Simulation summary

We ran WC on BaLuTe2 (P4/mmm) and found that its density of states within about 0.2 eV of the Fermi level is 0.531 states/eV per atom and its mean Fermi velocity is 5.749 10⁵ m/s.
We ran SevenNet-0+D3(BJ) (machine-learned potential) on KAuF₆ (R-3) and found that its formation energy is -1.48 eV per atom.
When TiRhCu (C2/c) (biaxial ε∥ = +3%, (010) plane) is calculated with AM05, the density of states within about 0.2 eV of the Fermi level is 0.545 states/eV per atom.
When cassiterite (SnO₂) (+4.5% shear deformation between [100] and [001]) is calculated with r2SCAN+rVV10, the energy relative to the unstrained cell is 7.703 meV/atom and the shear stress is 4.548 GPa.